| Crystal | Symmetry | Case | Theory | Lattice parameter along the a axis [Å] | Cell parameter along the b axis [Å] | Lattice parameter c [Å] | Density [g/cm^3] | Average nearest-neighbor distance [Å] | Minimum first-shell distance around Li [Å] |
|---|---|---|---|---|---|---|---|---|---|
| BiLi9Sb2 | #71 | -1.5% biaxial strain in the (001) plane | HSE06 | 4.578 | 6.454 | 13.97 | 4.143 | 2.793 | 2.780 |